DFT results

crystal, space group, system, method, birefringence Δn at 800 nm
SnMoO4, P213, wavelength: 800, "crystal optics for second-harmonic generation (r²SCAN's bands, shifted to HSE06's gap)", 0.000